Simulation summary

formula  symmetry  case  theory  remark  E_form [eV]
spinel magnesium scandium selenide  -  neutral scandium vacancy, 28-atom host supercell, chemical potentials taken from the elemental phases  DFT-r2SCAN  doubtful: the cell, or its vacuum, may be too small for this result  7.5
TiNbMoGa  P4mm  neutral titanium-on-niobium antisite defect, 32-atom host supercell, chemical potentials taken from the elemental phases  DFT-HSE06  doubtful: it includes the strain energy of another functional's geometry  -0.2